* filled β-Mn-type Mo3Pd2N, at the r2SCAN equilibrium geometry: r²SCAN + Boltzmann transport with a constant mean free path (remark: not checked against measurements) transverse orbital magnetoresistance Δρ/ρ (averaged over three axes, with field times mean free path at 100 T nm) 3.7 %, transverse orbital magnetoresistance Δρ/ρ (averaged over three axes, with field times mean free path at 1000 T nm) 89 %, longitudinal orbital magnetoresistance Δρ/ρ (averaged over three axes, with field times mean free path at 100 T nm) 2.3 %, longitudinal orbital magnetoresistance Δρ/ρ (averaged over three axes, with field times mean free path at 1000 T nm) 28 %
* gas-phase protolysis Ru(C2H5)Cp(CO)2 + HI → Ru(C2H5)I(CO)2 + CpH: transition-state theory with Eckart tunneling on PBE0-D3(BJ)//ωB97X-D3(BJ) (remark: the same calculation in ωB97M-V missed its lab check on rates) log10 of the rate constant in cm³ molecule⁻¹ s⁻¹ (100 °C, high-pressure limit) -28.0, log10 of the rate constant in cm³ molecule⁻¹ s⁻¹ (200 °C, high-pressure limit) -25.0, log10 of the rate constant in cm³ molecule⁻¹ s⁻¹ (300 °C, high-pressure limit) -23.1, log10 of the rate constant in cm³ molecule⁻¹ s⁻¹ (400 °C, high-pressure limit) -21.7
* amorphous ternary oxide containing indium and gallium in a mole ratio of 1 to 1, O atom (bonded to 1 In and 2 Ga; 3.01 Å from the defect) at an O vacancy holding one H (charge +1; as H on metal; the missing O was bonded to 3 In and 1 Ga; nearest metals Ga at 1.9 Å, In at 2.2 Å, In at 2.5 Å, In at 2.8 Å and In at 3.2 Å): LAK on r²SCAN geometries (remark: such values missed their lab check; a learned potential made the glass) quadrupole coupling C_Q of ¹⁷O 4.87 MHz
* tetragonal SnO, H_i–H_i, in the q = 0 charge state: DFT (r2SCAN) (remark: such values missed their lab check, which had only other elements) initial-state Sn 3d binding-energy shift from the perfect crystal (one atom 2.7 Å from the defect's centre, the lower in value of 2 sorts there) -0.20 eV, initial-state Sn 3d binding-energy shift from the perfect crystal (mean over 4 atoms 2.7 Å from the defect's centre, the higher in value of 2 sorts there) -0.03 eV, initial-state Sn 3d binding-energy shift from the perfect crystal (one atom 2.8 Å from the defect's centre) 0.06 eV, initial-state Sn 3d binding-energy shift from the perfect crystal (mean over 2 atoms 4.7 Å from the defect's centre) -0.04 eV
* rhombohedral CaSi2 (No. 166), 0.2 at% Si above stoichiometry: RPBE + dilute-defect thermodynamics (remark: the same calculation in r2SCAN missed its lab check on diffusion in compounds; a lower path may exist) effective activation energy at 300 °C of diffusion by the Ca antisite-vacancy pair, formation plus migration (in the basal plane) 6.46 eV, effective activation energy at 300 °C of diffusion by the Si antisite-vacancy pair, formation plus migration (in the basal plane) 1.02 eV
* clean Mo(110) surface, tricarbonyl(cycloheptatriene)molybdenum adsorbed on a full inhibitor layer of acetylacetone (enol) (bound by Hacac → C5H7O2* + ½ H2; 3.3 per nm²), less one molecule per cell,, cell footprint 1.54 nm²: r²SCAN+rVV10 shortest distance from the molecule's O to the surface's Mo 2.09 Å, shortest distance from the molecule's C to the surface's Mo 2.15 Å, height of the precursor's Mo above the undisturbed layer's top heavy atom -0.4 Å, net Bader charge of the adsorbed molecule -1.70 e
* amorphous SiO2 with 4.1 OH per nm², reaction O-H* + HfCp(NMe2)3 → O-Hf(C5H5)(NMe2)2* + HNMe2 (HfCp(NMe2)3 = (cyclopentadienyl)tris(dimethylamido)hafnium) at a full inhibitor layer of butylphosphonic acid (bound by BuPO3H2 + OH* → PC4H10O3* + H2O; 3.4 per nm²), 1.45 nm² cell, gas at 10 Pa: transition-state theory on r²SCAN+rVV10 (remark: not checked against measurements; from a constrained structure, not a true saddle; one patch of a glass that a learned potential made; the slab has a lower form; the true top may be higher; with estimated vibrations) log10 of the prefactor of the reaction from the adsorbed state in s⁻¹ (250 °C) 10.2, log10 of the rate constant of the reaction from the adsorbed state in s⁻¹ (250 °C) -12.5
* SiF2I* decomposition to SiF2* + I* on the Si termination of C49-TiSi2(021) in the a < c < b cell setting: optB88-vdW//rev-vdW-DF2 (remark: the same calculation in rev-vdW-DF2 missed its lab check; a pose with a barely broken bond is lower; the surface itself rearranges; an earlier saddle may be higher) activation barrier from the adsorbed reactant 0.12 eV
* the aqueous cleavage of the Si-O bond of Si(OPO(OH)2)(OSiH3)2-OSiH3 (a cluster model of SiO2) by HF2⁻, 3 further explicit waters, etchant at 1 mol/L, associative path: LC-ωPBE-D3(BJ)/SMD//B3LYP-D4 (remark: this method missed its lab check) Gibbs energy barrier at 25 °C (largest rise from the reactants or any minimum reached first) 32.2 kJ/mol, log10 of the Eyring rate per bond in s⁻¹ (25 °C, 1 mol/L of etchant) 7.2
* Ag self-diffusion along the Σ5 (210)[001] symmetric tilt boundary in fcc Ag: DFT (PBEsol) (remark: the same calculation in r2SCAN missed its lab check; may depend on the cell's width) migration barrier of the Ag vacancy (along [1-20]) 0.44 eV, migration barrier of the Ag self-interstitial (along [1-20]) 0.51 eV
* amorphous InGaZnO4, O atom (bonded to 3 Ga; to 1 In and 2 Ga without the defect; 2.89 Å from the defect) at interstitial H (charge -1; as H on metal; nearest metals In at 1.8 Å, Zn at 2.0 Å, Ga at 2.9 Å, Ga at 3.0 Å and Ga at 3.2 Å): HSE06 on r²SCAN geometries (remark: such values missed their lab check; a learned potential made the glass; usually not the lowest form at this charge; includes a lasting rearrangement of the glass) quadrupole coupling C_Q of ¹⁷O 5.42 MHz
* bare (010) surface of NiSi (space group Pnma, b < a and b < c), surface Ni atom (bonded to H and 5 Si, and to Si of the adsorbate; 0.2 Å above the adsorbate-free surface's top heavy atom) beside intact adsorbed SiH2(NMe2)2, at a coverage of 0.89/nm²: r²SCAN on r²SCAN+rVV10 geometries (remark: the thin slab distorts; the surface is metastable, as it has a lower form) Bader charge of Ni (ground state) -0.17 e, Bader charge of Ni (with the core hole, counting its charge) 0.14 e
* Cu_Al at the Σ5 (210)[001] STGB in L1₂ Al3Sc, substitutional at an Al site 1.9 Å from the GB plane, one solute per 1.12 nm²: DFT (r2SCAN) (remark: not checked against measurements) segregation energy from a substitutional site in bulk Al3Sc (negative if bound) -0.28 eV
* Cr_Zr point defect in suspended monolayer 1T-ZrSe2: r²SCAN+rVV10 + SOC (remark: a shallow level, mostly set by the cell's size; depends on the cell's size; such values missed their lab check) transition level above valence band (0/-1) 0.15 eV, transition level below conduction band (0/-1) 0.54 eV, transition level relative to the vacuum level (0/-1) -5.68 eV
* gas-phase dissociation SnH3(NHMe) → SnH2(NHMe) + H: ωB97M-V//ωB97X-D3(BJ) (remark: not checked against measurements) bond dissociation energy at 0 K 3.05 eV
* ligand redistribution Al(CH3)2Cl(g) + SiH2Cl2(g) → AlH(CH3)Cl(g) + SiHCl2CH3(g): transition-state theory with Eckart tunneling on CCSD(T)//ωB97X-D3(BJ) (remark: not checked against measurements) log10 of the rate constant in cm³ molecule⁻¹ s⁻¹ (100 °C, high-pressure limit) -28.1, log10 of the rate constant in cm³ molecule⁻¹ s⁻¹ (200 °C, high-pressure limit) -25.5, log10 of the rate constant in cm³ molecule⁻¹ s⁻¹ (300 °C, high-pressure limit) -23.7, log10 of the rate constant in cm³ molecule⁻¹ s⁻¹ (400 °C, high-pressure limit) -22.5